In$_2$C$_3$N$_6$ (No. 12), +3% [100] uniaxial strain by HSE06 → longest C bond length in the first coordination shell 1.269 Å